Calculated properties

Formula; Space group; Theory; Bulk modulus [GPa]
NbVB2; Cmcm; r2SCAN meta-GGA; 277
Ti18Al5Sn7N9; Cm; r2SCAN meta-GGA; 144
Sc7SiS5; Cmcm; r2SCAN meta-GGA; 100
HfZrCN; R3m; r2SCAN meta-GGA; 255
TiV2Mn2Co; P-3m1; r2SCAN meta-GGA; 149
La2HfTe4Se; Pnma; r²SCAN+rVV10; 59
Sc3SbAs; P4/nmm; DFT (PBEsol); 79
Rh2SnTe; P21/c; r²SCAN+rVV10; 140